DFT results

1. Ca₃Hf₄O₁₂Sr(010) in Pm: r2SCAN ionization energy 4.8 eV